DFT-PBEsol gives neutral interstitial H in Ga2AlInO6 (space group R3, No. 146) (supercell size: 40 atoms) a max. displacement of host atoms of 0.275 angstrom. DFT-PBEsol gives neutral interstitial N in MnP-type iron monophosphide (supercell size: 32 atoms) a max. displacement of host atoms of 0.524 angstrom. DFT-r2SCAN predicts that the neutral O self-interstitial in Fe2Se3O9 (space group P63/m, No. 176) (supercell size: 28 atoms) (remark: not the ground state) has a max. displacement of host atoms of 0.156 angstrom. DFT-PBEsol gives neutral interstitial O in Al2Cu (space group P-3m1, No. 164) (supercell size: 27 atoms) a max. displacement of host atoms of 0.460 angstrom. DFT-PBE gives a neutral H interstitial in Al3In (space group R-3m) (under -1.5% of biaxial strain in the (111) plane, 36-atom cell) a max. displacement of host atoms of 0.210 angstrom. DFT-PBEsol predicts that the neutral O self-interstitial in tetragonal zirconium dioxide (supercell size: 24 atoms) has a max. displacement of host atoms of 1.183 angstrom. DFT-PBE predicts that neutral interstitial C in cobalt disilicide (CoSi2) (space group I4/mmm, No. 139) (-1.2% biaxial strain in the (001) plane, 24-atom supercell) has a max. displacement of host atoms of 1.464 angstrom. DFT-PBE gives the neutral Li self-interstitial in Föppl-structure lithium peroxide (supercell size: 32 atoms) a max. displacement of host atoms of 0.981 angstrom. DFT-PBEsol predicts that a neutral Li interstitial in TiO2-II (space group Pbcn) (24-atom cell) has a max. displacement of host atoms of 0.179 angstrom. DFT-PBEsol predicts that the neutral Hg self-interstitial in CdHg2SeTe2 (space group P3m1, No. 156) (supercell size: 24 atoms) has a max. displacement of host atoms of 0.345 angstrom. DFT-PBEsol gives the neutral Al self-interstitial in Al3As2Sb (space group P3m1, No. 156) (supercell size: 48 atoms) a max. displacement of host atoms of 0.256 angstrom. DFT-PBEsol gives the neutral Co self-interstitial in CoNi3Si8 (space group Pmmm, No. 47) (supercell size: 24 atoms) a max. displacement of host atoms of 2.603 angstrom. DFT-PBEsol predicts that neutral interstitial H in Al3GaN4 (space group Pm-3m, No. 221) (supercell size: 32 atoms) has a max. displacement of host atoms of 0.239 angstrom. DFT-PBEsol predicts that the neutral Mg self-interstitial in MgZn3O4 (space group P3m1, No. 156) (supercell size: 32 atoms) has a max. displacement of host atoms of 0.546 angstrom. DFT-PBEsol predicts that a neutral O interstitial in Co3S4 (space group I41/amd) (28-atom cell) has a max. displacement of host atoms of 0.170 angstrom. DFT-PBE gives neutral interstitial O in simple cubic germanium (supercell size: 32 atoms) a max. displacement of host atoms of 0.099 angstrom. DFT-PBE predicts that the neutral Zn self-interstitial in MgCd2Zn3O6 (space group P3m1, No. 156) (supercell size: 36 atoms) has a max. displacement of host atoms of 0.322 angstrom. DFT-PBE predicts that neutral interstitial H in NbMoN2 (space group P63/mmc, No. 194) (supercell size: 32 atoms) has a max. displacement of host atoms of 0.103 angstrom. DFT-PBE gives the neutral Sc self-interstitial in ScAlN2 (space group P3m1, No. 156) (supercell size: 36 atoms) a max. displacement of host atoms of 1.424 angstrom. DFT-PBEsol predicts that neutral interstitial H in K2SbNbO6 (space group Pm, No. 6) (supercell size: 30 atoms) has a max. displacement of host atoms of 0.237 angstrom. DFT-PBEsol predicts that neutral interstitial N in HfVO4 (space group Cmmm, No. 65) (supercell size: 24 atoms) has a max. displacement of host atoms of 0.701 angstrom. DFT-r2SCAN predicts that neutral interstitial O in NiAs-type magnesium telluride (space group P63/mmc, No. 194) (supercell size: 48 atoms) has a max. displacement of host atoms of 0.850 angstrom. rVV10 gives a neutral Mo interstitial in W2Mo2S7Te (space group Cm) (24-atom cell) (remark: doubtful: the cells may differ in a second way, such as a distortion that only some of them made, so their differences needn't come from the stated change) a max. displacement of host atoms of 3.109 angstrom. DFT-PBE predicts that the neutral Br self-interstitial in beryllium bromide (BeBr2) (space group P3121, No. 152) (supercell size: 27 atoms) has a max. displacement of host atoms of 1.112 angstrom.